Simulation summary

Q: What does vdW-DF3-opt1 give for a (100)-oriented tetragonal ordered SnSi<sub>1.5</sub>Ge<sub>1.5</sub>C surface (I-4m2, No. 119) (thickness t = 7.5 Å)?
A: The density of electronic states g(E) within roughly 0.2 eV on either side of the Fermi level is 0.296 states/eV per atom.

Task: estimate the GGA-PBEsol result for tetragonal Cu<sub>4</sub>Pd<sub>5</sub> (I4/mmm, No. 139).
Answer: density of electronic states g(E) within roughly 0.2 eV on either side of the Fermi level 0.794 states/eV per atom, G<sub>H</sub> 55.78 GPa, Hill-averaged Young's modulus 152.2 GPa, c<sub>11</sub> 282.1 GPa, c<sub>12</sub> 113.2 GPa and c<sub>13</sub> 170.2 GPa